Simulation summary

Q: What does r2SCAN give for Y4Pt4Sn3Ge (P-43m) (remark: doubtful: the cell and its end members may not have kept one structure)?
A: The energy of mixing from YPtSn and YPtGe in the F-43m structure is 9.648 meV/atom.